DFT results

Within PBEsol+SOC, Co2 Pt1 W1 (100) [I-4m2] (3.7 Å film) (remark: doubtful: the result may owe much to the strain of another method's geometry) is found to have a magnetic moment of 0.75 μ_B/atom.
Mg3 Mo1 N3 (001) [Cmcm] (11.1 Å film) was studied in r²SCAN, where its work function φ equals 3.33 eV.